Computed values

amorphous InGaZnO_x (In/Ga/Zn molar ratio 2/3/1), O atom (bonded to 1 In and 2 Ga; to 2 In and 1 Ga without the defect; 3.68 Å from the defect) at interstitial H (charge +1; as a hydroxyl; nearest metals Ga at 2.4 Å, Ga at 2.5 Å, Ga at 2.9 Å, Ga at 2.9 Å and In at 3.4 Å) | LAK on r2SCAN geometries (remark: such values missed their lab check; a learned potential made the glass) | ¹⁷O quadrupolar coupling constant C_Q -4.30 MHz
amorphous ternary oxide containing indium and gallium in a mole ratio of 1 to 5, O atom (bonded to 1 In and 2 Ga; to 2 In and 2 Ga without the defect; 2.25 Å from the defect) at an O vacancy (charge +2; the missing O was bonded to 4 Ga; nearest metals Ga at 2.2 Å, Ga at 2.3 Å, Ga at 3.1 Å, Ga at 3.1 Å and Ga at 3.1 Å) | r2SCAN meta-GGA (remark: such values missed their lab check; a learned potential made the glass; includes a lasting rearrangement of the glass) | ¹⁷O quadrupolar coupling constant C_Q 5.50 MHz | EFG tensor asymmetry 0.49
amorphous In2O3, O atom (bonded to 4 In at 2.06 to 2.33 Å), defect-free, quenched sample 6 | LAK on r2SCAN geometries (remark: such values missed their lab check; a learned potential made the glass) | ¹⁷O quadrupolar coupling constant C_Q -2.22 MHz
amorphous ternary oxide containing indium and gallium in a mole ratio of 2 to 1, O atom (bonded to 2 In and 1 Ga; 3.58 Å from the defect) at an O vacancy (charge 0; the missing O was bonded to 1 In and 2 Ga; nearest metals In at 1.8 Å, Ga at 1.8 Å, Ga at 2.7 Å, Ga at 3.0 Å and In at 3.6 Å) | HSE06 on r2SCAN geometries (remark: such values missed their lab check; a learned potential made the glass; the structure isn't a minimum in HSE06; it may ionize in a larger cell; the sign means little, as η is near 1) | ¹⁷O quadrupolar coupling constant C_Q 5.21 MHz
amorphous ternary oxide containing gallium and zinc in a mole ratio of 1 to 2, O atom (bonded to 4 Zn; 2.96 Å from the defect) at an O vacancy holding one H (charge -1; as H on metal; the missing O was bonded to 1 Ga and 3 Zn; nearest metals Ga at 1.7 Å, Zn at 1.9 Å, Zn at 2.1 Å, Zn at 2.3 Å and Ga at 3.5 Å) | LAK on r2SCAN geometries (remark: such values missed their lab check; a learned potential made the glass; metals trap two of the electrons, and in HSE06 such forms are almost never as stable as charge +1) | ¹⁷O quadrupolar coupling constant C_Q -1.05 MHz
InGaZnO4 in the amorphous phase, O atom (bonded to 2 In and 1 Ga; 3.99 Å from the defect) at interstitial H (charge +1; as a hydroxyl; nearest metals Ga at 2.5 Å, Ga at 2.5 Å, In at 2.8 Å, In at 2.8 Å and Ga at 3.2 Å) | LAK on r2SCAN geometries (remark: such values missed their lab check; a learned potential made the glass; includes a lasting rearrangement of the glass) | ¹⁷O quadrupolar coupling constant C_Q 4.85 MHz
amorphous InGaZnO_x (In/Ga/Zn molar ratio 5/1/3), O atom (bonded to 1 Ga and 2 Zn; to 1 Ga and 3 Zn without the defect; 3.13 Å from the defect) at interstitial H (charge -1; as H on metal; nearest metals In at 1.8 Å, In at 1.9 Å, Zn at 2.8 Å, Ga at 2.9 Å and Zn at 3.2 Å) | LAK on r2SCAN geometries (remark: such values missed their lab check; a learned potential made the glass; usually not the lowest form at this charge) | ¹⁷O quadrupolar coupling constant C_Q 3.88 MHz
amorphous In-Zn oxide (In:Zn = 1:2), O atom (bonded to 4 Zn; 3.04 Å from the defect) at an O vacancy holding one H (charge -1; as H on metal; the missing O was bonded to 4 Zn; nearest metals Zn at 1.8 Å, Zn at 1.8 Å, Zn at 2.0 Å, Zn at 2.1 Å and Zn at 2.9 Å) | HSE06 on r2SCAN geometries (remark: such values missed their lab check; a learned potential made the glass; it may ionize in a larger cell; metals trap two of the electrons, and in HSE06 such forms are almost never as stable as charge +1) | ¹⁷O quadrupolar coupling constant C_Q -1.61 MHz
amorphous InGaZnO_x (In/Ga/Zn molar ratio 1/2/1), O atom (bonded to 2 In, 1 Ga and 1 Zn at 1.97 to 2.17 Å), melt-quench model no. 8, without defects | r2SCAN with semicore states (remark: such values missed their lab check; a learned potential made the glass) | ¹⁷O quadrupolar coupling constant C_Q 2.41 MHz
amorphous InGaZnO_x (In/Ga/Zn molar ratio 2/1/1), O atom (bonded to 2 In and 1 Zn; 3.08 Å from the defect) at an O vacancy (charge +2; the missing O was bonded to 2 Ga and 1 Zn; nearest metals Ga at 1.8 Å, Zn at 1.9 Å, Ga at 2.7 Å, Ga at 2.7 Å and Ga at 3.4 Å) | LAK on r2SCAN geometries (remark: such values missed their lab check; a learned potential made the glass) | ¹⁷O quadrupolar coupling constant C_Q 4.26 MHz
amorphous InGaZnO_x (In/Ga/Zn molar ratio 3/1/1), O atom (bonded to 3 In; 3.32 Å from the defect) at an O vacancy (charge +2; the missing O was bonded to 2 In and 1 Ga; nearest metals Ga at 2.1 Å, In at 2.2 Å, In at 2.3 Å, In at 3.2 Å and Zn at 3.3 Å) | r2SCAN meta-GGA (remark: such values missed their lab check; a learned potential made the glass; includes a lasting rearrangement of the glass; the sign means little, as η is near 1) | ¹⁷O quadrupolar coupling constant C_Q 3.90 MHz | EFG tensor asymmetry 0.91
amorphous InGaZnO_x (In/Ga/Zn molar ratio 1/3/2), O atom (bonded to 3 Ga and 1 Zn; to 2 Ga and 1 Zn without the defect; 3.31 Å from the defect) at an O vacancy (charge 0; the missing O was bonded to 1 In and 2 Ga; nearest metals Ga at 1.8 Å, In at 1.8 Å, Ga at 2.8 Å, Ga at 3.3 Å and Zn at 3.3 Å) | LAK on r2SCAN geometries (remark: such values missed their lab check; a learned potential made the glass) | ¹⁷O quadrupolar coupling constant C_Q -3.38 MHz
amorphous InGaZnO_x (In/Ga/Zn molar ratio 2/1/3), O atom (bonded to 3 In and 1 Zn at 1.99 to 2.29 Å), melt-quench model no. 4, without defects | LAK on r2SCAN geometries (remark: such values missed their lab check; a learned potential made the glass) | ¹⁷O quadrupolar coupling constant C_Q 2.44 MHz
amorphous ternary oxide containing indium and gallium in a mole ratio of 3 to 1, O atom (bonded to 4 In; 3.02 Å from the defect) at an O vacancy with one H 3.2 Å away (charge -1; as H on metal; the missing O was bonded to 4 In; the metals nearest to the vacant site are In at 1.8 Å, In at 1.8 Å, In at 2.4 Å, In at 3.8 Å and In at 3.8 Å) | r2SCAN meta-GGA (remark: such values missed their lab check; a learned potential made the glass; metals trap two of the electrons, and in HSE06 such forms are almost never as stable as charge +1) | ¹⁷O quadrupolar coupling constant C_Q -1.43 MHz | EFG tensor asymmetry 0.81
amorphous ternary oxide containing indium and zinc in a mole ratio of 5 to 1, O atom (bonded to 4 In; 2.74 Å from the defect) at interstitial H (charge -1; as H on metal; nearest metals In at 1.9 Å, In at 2.0 Å, Zn at 2.7 Å, In at 2.9 Å and In at 3.5 Å) | LAK on r2SCAN geometries (remark: such values missed their lab check; a learned potential made the glass; usually not the lowest form at this charge; includes a lasting rearrangement of the glass) | ¹⁷O quadrupolar coupling constant C_Q -1.21 MHz
amorphous InGaZnO_x (In/Ga/Zn molar ratio 3/1/2), O atom (bonded to 3 In, 1 Ga and 1 Zn; to 2 In, 1 Ga and 1 Zn without the defect; 2.77 Å from the defect) at an O vacancy with one H 4.4 Å away (charge -1; as H on metal; the missing O was bonded to 3 In; the metals nearest to the vacant site are In at 1.5 Å, In at 2.2 Å, Ga at 2.5 Å, In at 2.7 Å and In at 3.5 Å) | HSE06 on r2SCAN geometries (remark: such values missed their lab check; a learned potential made the glass; it may ionize in a larger cell; metals trap two of the electrons, and in HSE06 such forms are almost never as stable as charge +1; includes a lasting rearrangement of the glass) | ¹⁷O quadrupolar coupling constant C_Q -3.21 MHz
amorphous ternary oxide containing gallium and zinc in a mole ratio of 1 to 1, O atom (bonded to 2 Ga and 1 Zn; 3.42 Å from the defect) at an O vacancy holding one H (charge +1; as H on metal; the missing O was bonded to 2 Ga and 1 Zn; nearest metals Ga at 1.5 Å, Ga at 2.1 Å, Zn at 2.3 Å, Ga at 3.3 Å and Ga at 3.4 Å) | r2SCAN meta-GGA (remark: such values missed their lab check; a learned potential made the glass) | ¹⁷O quadrupolar coupling constant C_Q 5.20 MHz | EFG tensor asymmetry 0.44
amorphous InGaZnO_x (In/Ga/Zn molar ratio 1/1/2), O atom (bonded to 2 In and 1 Zn at 1.97 to 2.16 Å), melt-quench model no. 8, without defects | LAK on r2SCAN geometries (remark: such values missed their lab check; a learned potential made the glass) | ¹⁷O quadrupolar coupling constant C_Q 3.50 MHz
amorphous InGaZnO_x (In/Ga/Zn molar ratio 2/1/2), O atom (bonded to 3 In and 1 Ga at 1.91 to 2.21 Å), melt-quench model no. 7, without defects | r2SCAN with semicore states (remark: such values missed their lab check; a learned potential made the glass) | ¹⁷O quadrupolar coupling constant C_Q 1.05 MHz
Ga2O3 in the amorphous phase, O atom (bonded to 3 Ga; 3.62 Å from the defect) at an O vacancy with one H 2.5 Å away (charge -1; as H on metal; the missing O was bonded to 3 Ga; the metals nearest to the vacant site are Ga at 1.1 Å, Ga at 1.6 Å, Ga at 2.5 Å, Ga at 3.1 Å and Ga at 3.4 Å) | r2SCAN meta-GGA (remark: such values missed their lab check; a learned potential made the glass; metals trap two of the electrons) | ¹⁷O quadrupolar coupling constant C_Q 5.97 MHz | EFG tensor asymmetry 0.03
amorphous InGaZnO_x (In/Ga/Zn molar ratio 1/3/6), O atom (bonded to 1 Ga and 3 Zn; 2.91 Å from the defect) at an O vacancy (charge +2; the missing O was bonded to 1 Ga and 3 Zn; nearest metals Ga at 2.0 Å, Zn at 2.1 Å, Zn at 2.7 Å, Zn at 2.8 Å and Ga at 3.4 Å) | r2SCAN meta-GGA (remark: such values missed their lab check; a learned potential made the glass) | ¹⁷O quadrupolar coupling constant C_Q -2.55 MHz | EFG tensor asymmetry 0.33
amorphous ternary oxide containing indium and zinc in a mole ratio of 1 to 3, O atom (bonded to 1 In and 3 Zn; 3.27 Å from the defect) at interstitial H (charge +1; as a hydroxyl; nearest metals Zn at 2.3 Å, Zn at 2.4 Å, In at 2.7 Å, Zn at 2.9 Å and Zn at 3.2 Å) | r2SCAN meta-GGA (remark: such values missed their lab check; a learned potential made the glass; includes a lasting rearrangement of the glass) | ¹⁷O quadrupolar coupling constant C_Q -3.06 MHz | EFG tensor asymmetry 0.74
amorphous ternary oxide containing gallium and zinc in a mole ratio of 1 to 5, O atom (bonded to 1 Ga and 2 Zn; 3.02 Å from the defect) at interstitial H (charge +1; as a hydroxyl; nearest metals Zn at 2.4 Å, Ga at 2.5 Å, Zn at 2.6 Å, Ga at 2.6 Å and Zn at 2.8 Å) | r2SCAN meta-GGA (remark: such values missed their lab check; a learned potential made the glass) | ¹⁷O quadrupolar coupling constant C_Q 3.62 MHz | EFG tensor asymmetry 0.71
amorphous Ga-Zn oxide (Ga:Zn = 2:1), O atom (bonded to 2 Ga and 1 Zn; 2.73 Å from the defect) at interstitial H (charge -1; as H on metal; nearest metals Ga at 1.6 Å, Ga at 2.7 Å, Zn at 2.8 Å, Zn at 3.0 Å and Ga at 3.0 Å) | r2SCAN meta-GGA (remark: such values missed their lab check; a learned potential made the glass; usually not the lowest form at this charge; includes a lasting rearrangement of the glass) | ¹⁷O quadrupolar coupling constant C_Q 4.85 MHz | EFG tensor asymmetry 0.53